The reaction Si-H + HF → Si-F + H2 of one molecule with one Si-H bond in amorphous Si44N62H26 (a model of SiN:H at 20 at.% H concentration) (evaluated at one typical 1.47 Å bond, with the attacked Si centre forming one Si–H bond (1.47 Å) and three Si–N bonds (1.74, 1.75, 1.77 Å), and the displaced H linked to 1 Si) was studied in PBE0-D3(BJ) on r²SCAN+rVV10 geometries (remark: the glass is a bond-switching model), where its calculated Eg (Γ point, unreacted cell without the molecule) equals 6.01 eV, its calculated HOMO–LUMO gap of the reactant-complex cell at Γ equals 6.02 eV, its calculated gamma-point energy gap of the simulation cell at the TS geometry equals 5.89 eV and its calculated HOMO–LUMO gap of the product cell at Γ equals 6.02 eV. Within PBE0-D3(BJ) on r²SCAN+rVV10 geometries, the reaction Si-N + HF → Si-F + H-N of one molecule with one Si-N bond in amorphous SiBCN with 8% H (modelled as Si28B24N54C8H10) (at one 1.74 Å bond picked as typical, with the attacked Si bonded to 4 N, and the leaving N to 1 B and 2 Si at angles of 116° and 121° to the bond) (remark: the glass is a bond-switching model; this glass's gap and easiest reactions may be those of defects) is found to have a calculated Eg (Γ point, unreacted cell without the molecule) of 4.30 eV and a calculated HOMO–LUMO gap of the reactant-complex cell at Γ of 4.32 eV.